DFT results

r²SCAN predicts that a two-dimensional structure of B2NAs (remark: without LO-TO splitting) has a top zone-centre optical mode of 1159 cm^-1.
r²SCAN+D3(BJ) predicts that C4H12F4O2S2Sn2 (space group P-1) (at 4.5 GPa) (remark: without LO-TO splitting) has a top zone-centre optical mode of 3231 cm^-1.
MACE-MPA-0 (machine-learned potential) gives Co5Ni7 (space group No. 65) (remark: without LO-TO splitting) a top zone-centre optical mode of 261 cm^-1.
SevenNet-0 (machine-learned potential) predicts that Ca2MoO5 (space group No. 5) (remark: without LO-TO splitting) has a top zone-centre optical mode of 766 cm^-1.